Calculated properties

Within DFT (PBEsol), TbB2C2 in P4/mbm, No. 127 is found to have a resistivity at 300 K of 14 μΩ cm.

In3GeTe4 in R-3m was studied in r2SCAN meta-GGA, where its resistivity at 300 K equals 86 μΩ cm.

RuOs in Pmma, No. 51 was studied in r2SCAN meta-GGA, where its resistivity at 300 K equals 8 μΩ cm.

Within r2SCAN meta-GGA, TiFe in Pm-3m, No. 221 is found to have a resistivity at 300 K of 7 μΩ cm. When TiFe (Pm-3m) is measured, the resistivity is 16.7 μΩ cm (CsCl type, 298 K, residual resistivity ratio 8).

Within r2SCAN meta-GGA, Mg2Hf3N5 in R-3m, No. 166 is found to have a resistivity at 300 K of 105 μΩ cm.

AgTe5 in Cmcm, No. 63 was studied in DFT (PBEsol), where its resistivity at 300 K equals 34 μΩ cm.

ordered NiGe0.25Si0.75 in Pm, No. 6 was studied in DFT (PBEsol), where its resistivity at 300 K equals 9 μΩ cm.

Within r2SCAN meta-GGA, Sc2H2S in P-3m1, No. 164 is found to have a resistivity at 300 K of 15 μΩ cm.

fluorite-type PtAl2 in Fm-3m, No. 225 was studied in r2SCAN meta-GGA, where its resistivity at 300 K equals 7 μΩ cm.

Within r2SCAN meta-GGA, ScZr4B4C3 in P3m1, No. 156 is found to have a resistivity at 300 K of 50 μΩ cm.

Within r2SCAN meta-GGA, Ti5C4H in I4/m, No. 87 is found to have a resistivity at 300 K of 28 μΩ cm.

Zr2BeBN in R-3m, No. 166 was studied in r2SCAN meta-GGA, where its resistivity at 300 K equals 12 μΩ cm.

Within r2SCAN meta-GGA, Ti2Be2C3 in R-3m, No. 166 is found to have a resistivity at 300 K of 13 μΩ cm.

Rb2Ag5Au5 in Pmmm was studied in r2SCAN meta-GGA, where its resistivity at 300 K equals 11 μΩ cm.

Within r2SCAN meta-GGA, MnP-type NiSi in Pnma, No. 62 is found to have a resistivity at 300 K of 9 μΩ cm. Experiment gives it a resistivity of 10.5 μΩ cm (298 K).

Within r2SCAN meta-GGA, ScHf2N3 in Immm, No. 71 is found to have a resistivity at 300 K of 12 μΩ cm.

Dy6Ga3Sn7 in P-6, No. 174 was studied in r2SCAN meta-GGA, where its resistivity at 300 K equals 27 μΩ cm.

Within r2SCAN meta-GGA, SrCo2Al9 in P6/mmm is found to have a resistivity at 300 K of 12 μΩ cm.

Zr2NH2 in P-3m1 was studied in r2SCAN meta-GGA, where its resistivity at 300 K equals 18 μΩ cm.